r2SCAN+rVV10, against HSE06's band edges run on Cd3 Cl6 Se8 W4 [P312, no. 149], H in an interstitial position (H_i) finished: depth of the donor charge transition level from the CBM = 0.95 eV, acceptor energy level E_A measured from the top of the valence band = 1.08 eV, min(E_T − E_V, E_C − E_T) for the deepest defect level = 0.95 eV, H⁺ interstitial formation energy at the valence band edge = 0.70 eV
r2SCAN run on Fe1 Pd3 Tl1 [Cmmm, no. 65] finished: V/N = 16.1 Å³/atom